{"formula": "lead ruthenium oxide (PbRuO3)", "sg": "R3m", "xc": "DFT (PBE)", "remark": "not the ground state", "volume [Å³/atom]": 12.9}